r2SCAN meta-GGA gives interstitial F at the Si-terminated CoSi₂(111)/Ta-terminated WC-type TaN(0001) coincidence interface (one solute atom per 0.86 nm², matched at 7:12 surface cells, rotated by 10.9°, TaN strained by -2.2% and -2.2%) (remark: not checked against measurements; an idealized interface, with no sites tried inside the TaN; the conductor would break within itself first) a free-surface segregation energy from its most stable form, which pushes one Co off its site into an interstice, in bulk CoSi2 (negative if bound) (solute on the CoSi2 fracture surface) of -3.16 eV.